Simulation summary

## an O vacancy near the interface of amorphous Al2O3 on amorphous InGaZnO4, 0.6 Å into the amorphous Al2O3 from interface 1, total charge +1, reaction: H in the O vacancy → the vacancy + H on a nearby anion
DFT-r2SCAN results
remark: one path at one site in one model; may include a change elsewhere in the stack; not checked against measurements
forward barrier: 1.58 eV